Computed values

Within LAK on r2SCAN geometries, an O atom (bonded to 2 In and 1 Ga; 2.87 Å from the defect) at an O vacancy (charge +2; the missing O was bonded to 2 In and 1 Ga; nearest metals In at 2.3 Å, In at 2.4 Å, Ga at 3.3 Å, In at 3.4 Å and In at 3.6 Å) in amorphous oxide of In and Ga in the atomic ratio 1:1 (remark: such values missed their lab check; a learned potential made the glass) is found to have a ¹⁷O QCC (C_Q) of 6.03 MHz.
ZrN (zirconium nitride) in Fm-3m (under a constant hydrostatic pressure of 8 GPa, in shear on (110) along [1-10], other stresses relaxed, stress and strain counted from the hydrostatic state) was studied in RPBE (remark: past the first instability in r2SCAN), where its true shear stress at a shear strain of 14% equals 26.1 GPa, its true shear stress at a shear strain of 17.5% equals 27.5 GPa, its true shear stress at a shear strain of 21% equals 27.7 GPa and its true shear stress at a shear strain of 24.5% equals 26.7 GPa.
an O vacancy near the interface of orthorhombic HfO₂(100) on amorphous Al₂O₃ (0.1 Å into the orthorhombic HfO2 from interface 2, at a site bonded to 1 Al + 2 Hf) was studied in HSE06 (remark: one site in one model; a metastable level; includes a wider rearrangement of the stack; this method missed its lab check; includes rebonding), where its vertical charge transition level (-1 → -2, at the charge--1 geometry) above the valence band edge of orthorhombic HfO₂ equals 6.07 eV, its lattice relaxation energy following the vertical -1 → -2 transition equals 0.73 eV, its vertical charge transition level (-2 → -1, at the charge--2 geometry) above the valence band edge of orthorhombic HfO₂ equals 4.34 eV, its lattice relaxation energy following the vertical -2 → -1 transition equals 1.01 eV and its offset ΔQ of the potential energy minima in the configuration coordinate diagram, -1/-2 equals 12.1 amu^½ Å.
Within transition-state theory with Eckart tunneling on ωB97M-V//ωB97X-D3(BJ), the metathesis reaction ReF₆ + Zn(C₂H₅)₂ → Re(C₂H₅)F₅ + Zn(C₂H₅)F in the gas phase (remark: not checked against measurements; strong spin-orbit coupling is left out) is found to have a common logarithm of the limiting high-pressure reaction probability per collision at 100 °C of -11.9, a common logarithm of the limiting high-pressure reaction probability per collision at 200 °C of -10.7, a common logarithm of the limiting high-pressure reaction probability per collision at 300 °C of -9.9 and a common logarithm of the limiting high-pressure reaction probability per collision at 400 °C of -9.3.